Calculated properties

Task: estimate the PBE+U result for GdCo9Ge2 (I4_1/amd).
Answer: E_form -0.15 eV/atom

Task: estimate the MACE-MPA-0 (machine-learned potential) result for Ag2Ga3 (P-3m1).
Answer: E_form 0.04 eV/atom

Task: estimate the PET-MAD-S 1.6 (machine-learned potential) result for Sn2ZnH6 (I4/mmm).
Answer: E_form 0.51 eV/atom

Task: estimate the PET-OMat-S+D3(BJ) (machine-learned potential) result for HfPtSi (F-43m).
Answer: E_form -1.00 eV/atom

Task: estimate the DFT-LDA result for zinc germanium nitride (P3m1) (remark: doubtful: it includes the strain energy of another functional's geometry).
Answer: E_form -0.29 eV/atom

Q: What does DFT (PBEsol) give for ScAlO3 (I4/mcm)?
A: The E_form is -3.21 eV/atom.

Task: estimate the DFT (PBE) result for YNiSn (Pnma).
Answer: E_form -0.69 eV/atom

Q: What does r2SCAN+D4 give for MgZnO2 (P3m1) (remark: doubtful: it includes the strain energy of another functional's geometry)?
A: The E_form is -2.33 eV/atom.

Q: What does PBE+D3(BJ) give for ZrSnS3Se (P3m1)?
A: The E_form is -1.03 eV/atom.

Q: What does PET-MAD-S 1.6+D3(BJ) (machine-learned potential) give for Ga4Al3As7 (R3m) (R3m order with 29% unlike pairs)?
A: The E_form is -0.51 eV/atom.

Task: estimate the DFT (PBE) result for DyFe4B4 (P42/n).
Answer: E_form -0.49 eV/atom

Task: estimate the DFT-LDA result for GaIn2N2As (P3m1).
Answer: E_form -0.18 eV/atom

Task: estimate the DFT (PBEsol) result for MgCd2NiO4 (P3m1).
Answer: E_form -1.24 eV/atom

Q: What does PW91 give for AuCu3Sb4 (P2/m)?
A: The E_form is 0.00 eV/atom.

Q: What does DFT-LDA give for Hf2ZrO6 (Immm) (remark: doubtful: it includes the strain energy of another functional's geometry)?
A: The E_form is -3.84 eV/atom.

Task: estimate the DFT (PBE) result for Sn2Si3Ge5 (I-4m2) (remark: doubtful: it includes the strain energy of another functional's geometry).
Answer: E_form 0.10 eV/atom

Q: What does PET-OMat-S (machine-learned potential) give for Sn3C2Ge (P6_3mc)?
A: The E_form is 0.72 eV/atom.

Task: estimate the PBE+U result for Ni4Ta2O9 (P-3c1).
Answer: E_form -2.23 eV/atom

Q: What does SevenNet-0 (machine-learned potential) give for InAu3O2 (R-3m) (remark: doubtful: it relaxed to a cell whose proportions differ from the given one's by over 8%)?
A: The E_form is -0.16 eV/atom.

Q: What does PET-OMat-S (machine-learned potential) give for α-zinc diphosphide (P4_32_12)?
A: The E_form is -0.25 eV/atom.
Experiment gives it a formation enthalpy of -101.7 kJ/mol (tetragonal, 298 K).

Task: estimate the RPBE result for Lu2ScMg9 (P-3m1).
Answer: E_form -0.02 eV/atom

Task: estimate the PET-OMat-S (machine-learned potential) result for Co3Ru2PtSi3 (Amm2).
Answer: E_form -0.28 eV/atom

Task: estimate the DFT (PBE) result for RbGaCuN2 (P-4m2) (remark: doubtful: it includes the strain energy of another functional's geometry).
Answer: E_form 0.33 eV/atom

Task: estimate the DFT (PBE) result for KAg3O2 (P-3m1).
Answer: E_form -0.35 eV/atom